Simulation summary

With DFT-PBEsol, we obtain for a neutral Sn vacancy in SnSi2CGe2 in P3m1 (24-atom cell) (remark: doubtful) a net spin moment of the cell of 0.122 μB and a largest spin moment on one atom of 0.012 μB. With revPBE, we obtain for an iodine dopant on a selenium site in antifluorite Li2Se (1 in 16) (remark: doubtful) a net spin moment of the cell of 0.003 μB and a largest spin moment on one atom of 0.000 μB. Calculations on Sb substituting for Te (site 2 of 2) in Pb4SeTe3 in P4/mmm (8.33% Sb) with DFT (LDA) (remark: doubtful: the moment doesn't fit the electron count, so bands are partly filled on this k-mesh) yield a net spin moment of the cell of 0.643 μB and a largest spin moment on one atom of 0.163 μB. With DFT-PBE, we obtain for Cd substituting for Fe (site 1 of 2) in LaBiFe2O6 in R3 (1 in 6) a net spin moment of the cell of 3.997 μB and a largest spin moment on one atom of 3.758 μB. Calculations on a cadmium dopant on a scandium site in AlScLa2O6 in No. 148 (1 in 4) with vdW-DF-C09 (remark: doubtful: a missing or small moment may come from starting with too little spin, or none) yield a net spin moment of the cell of 0.000 μB and a largest spin moment on one atom of 0.000 μB. With DFT-PBE, we obtain for a neutral yttrium monovacancy in AgYF4 in No. 166 (24-atom cell) (remark: doubtful) a net spin moment of the cell of 3 μB and a largest spin moment on one atom of 0.668 μB. With DFT-PBEsol, we obtain for a lanthanum substitutional in face-centered cubic Sr (6.25% La) (remark: doubtful) a net spin moment of the cell of 1.01 μB. Calculations on a germanium dopant on a boron site in KBBF (Be2KBO3F2) (1 in 4) with TPSS yield a net spin moment of the cell of 1 μB and a largest spin moment on one atom of 0.339 μB. With PBE+D3(BJ), we obtain for a fluorine dopant on a sulfur site (site 6 of 6) in ordered SnS1.5Se0.5 in No. 156 (1 in 18) (remark: doubtful) a net spin moment of the cell of 0.243 μB and a largest spin moment on one atom of 0.021 μB. With revPBE+D3(BJ), we obtain for C substituting for N (site 4 of 6) in InAlN2 in Cm (1 in 18) a net spin moment of the cell of 1 μB and a largest spin moment on one atom of 0.560 μB. With DFT-PBEsol, we obtain for a neutral Ni vacancy in NiWO4 in P2/c (24-atom cell) (remark: not the ground state) a net spin moment of the cell of 4 μB and a largest spin moment on one atom of 1.175 μB. Calculations on a titanium dopant on a gallium site (site 1 of 2) in Al2GaN3 in No. 6 (1 in 4) with DFT-PBE (remark: doubtful: the moment doesn't fit the electron count, so bands are partly filled on this k-mesh) yield a net spin moment of the cell of 0.812 μB and a largest spin moment on one atom of 0.565 μB. With DFT-PBEsol, we obtain for a neutral oxygen monovacancy (site 5 of 5) in Ti3SrBa2O9 in No. 6 (30-atom cell) (remark: doubtful: the moment doesn't fit the electron count, so bands are partly filled on this k-mesh) a net spin moment of the cell of 1.222 μB and a largest spin moment on one atom of 0.119 μB. With r2SCAN+D3(BJ), we obtain for a neutral molybdenum monovacancy (next to 4 S and 2 Se) in ordered MoS0.5Se1.5 in No. 44 (24-atom cell) (remark: doubtful: the moment doesn't fit the electron count, so bands are partly filled on this k-mesh) a net spin moment of the cell of 2.124 μB and a largest spin moment on one atom of 0.363 μB. With DFT-PBEsol, we obtain for Sb substituting for Mn in MnSe in R-3m (1 in 14) a net spin moment of the cell of 4.048 μB and a largest spin moment on one atom of 4.086 μB. With r2SCAN+D3(BJ), we obtain for a sulfur dopant on a nitrogen site (site 5 of 6) in Al2Ga3InN6 in No. 156 (1 in 18) (remark: doubtful) a net spin moment of the cell of 0.118 μB and a largest spin moment on one atom of 0.005 μB. With PBEsol+D3(BJ), we obtain for a carbon dopant on a nitrogen site (site 1 of 3) in SrSi6N8 in No. 44 (12.5% C) a net spin moment of the cell of 1 μB and a largest spin moment on one atom of 0.210 μB. Calculations on a zinc dopant on an aluminum site (site 3 of 3) in ordered Al1.5Ga0.5O3 in No. 146 (1 in 12) with DFT (LDA) yield a net spin moment of the cell of 1 μB and a largest spin moment on one atom of 0.115 μB. With DFT-PBEsol, we obtain for an arsenic dopant on an oxygen site (site 5 of 5) in SiO2 in No. 5 (1 in 24) a net spin moment of the cell of 1 μB and a largest spin moment on one atom of 0.385 μB. Calculations on a neutral tungsten monovacancy (site 2 of 3) in ordered W0.75Mo0.25S0.25Se1.75 in No. 156 (36-atom cell) with PBE+D3(BJ) (remark: doubtful) yield a net spin moment of the cell of 0.373 μB and a largest spin moment on one atom of 0.045 μB. Calculations on a manganese dopant on a lithium site in ZnLi2OSe in No. 123 (1 in 16) with DFT-PBE (remark: doubtful: the moment doesn't fit the electron count, so bands are partly filled on this k-mesh) yield a net spin moment of the cell of 4.975 μB and a largest spin moment on one atom of 3.753 μB. With DFT (LDA), we obtain for a molybdenum dopant on a tantalum site in TaAlO4 in No. 13 (1 in 4) a net spin moment of the cell of 1 μB and a largest spin moment on one atom of 0.698 μB. With DFT-PBEsol, we obtain for a neutral yttrium monovacancy (site 1 of 2) in ordered YTa0.5Nb0.5O4 in No. 5 (24-atom cell) (remark: doubtful: the cell isn't fully relaxed) a net spin moment of the cell of 2.997 μB and a largest spin moment on one atom of 0.503 μB. With DFT-r2SCAN, we obtain for a carbon dopant on a nitrogen site (site 4 of 6) in Al5InN6 in No. 156 (16.7% C) (remark: doubtful: the moment doesn't fit the electron count, so bands are partly filled on this k-mesh) a net spin moment of the cell of 0.781 μB and a largest spin moment on one atom of 0.387 μB.